DFT results

Crystal & Symmetry & Method & MAE/V [MJ/m³] & Anisotropy energy E_ani [meV per magnetic atom] & Magnetic anisotropy field H_K [T] & Magnetic hardness parameter κ & Upper bound on (BH)_max [kJ/m³] \\
\hline
VCrIrPt & Pmmm & r2SCAN + spin-orbit coupling & 0.57 & 0.099 & 4.6 & 2.70 & 20 \\